DFT results

Q: What does r²SCAN with hybrid band edges give for 4H-SiC covered by Er₀.₆Al₀.₄O₁.₅ (remark: a learned potential made the glass; this method failed a lab check: barrier for electrons; 4f levels left out)?
A: The electron barrier height is 0.554 eV.

Task: estimate the r²SCAN+rVV10 with HSE06 band edges result for the hexagonal V₂AlC(0001)/orthorhombic Y₃TaO₇(110) interface (remark: this method failed a lab check: a barrier's change between two metals on one substrate).
Answer: Φ_Bn 0.61 eV and Φ_Bp 4.46 eV

Q: What does r²SCAN with HSE06 band edges give for AuGa on AlGaN2(000-1) (remark: this method failed its lab check)?
A: The Φ_Bn is 1.95 eV and the Φ_Bp is 2.24 eV.

Q: What does r²SCAN with HSE06 band edges give for the Ru₂Si/Si(001) interface, with S segregation (remark: this method failed its lab check)?
A: The Φ_Bn is 0.60 eV and the Φ_Bp is 0.52 eV.

Q: What does r²SCAN with hybrid band edges give for amorphous In2Si2O7 on monolayer WSe2 (remark: a learned potential made the glass; this method failed its lab check)?
A: The electron barrier height is -0.42 eV and the hole barrier height is 3.853 eV.

Q: What does r²SCAN+rVV10 with HSE06 band edges give for P-3m1 Ag2F(10-10) on Fm-3m NdN(100) (remark: this method failed a lab check: a barrier's change between two metals on one substrate; 4f levels left out)?
A: The Φ_Bn is 0.27 eV and the Φ_Bp is 0.22 eV.

Q: What does r²SCAN with HSE06 band edges give for the HfSn/CdSe(0001) interface (remark: this method failed its lab check)?
A: The Φ_Bn is -0.40 eV and the Φ_Bp is 1.82 eV.

Q: What does r²SCAN+rVV10 with HSE06 band edges give for the fluorite-type PtIn₂(111)/monoclinic Gd₃BiO₃(100) interface (remark: this method failed a lab check: a barrier's change between two metals on one substrate; 4f levels left out)?
A: The Φ_Bn is 0.91 eV and the Φ_Bp is -0.29 eV.